DFT results

With TASK, we obtain for wurtzite-stannite copper zinc germanium sulfide (Pmn2_1) an electron band mass of 0.29 m_e.

With N12, we obtain for SnW2O8 (P-3m1) (remark: doubtful) an electron band mass of 2.57 m_e.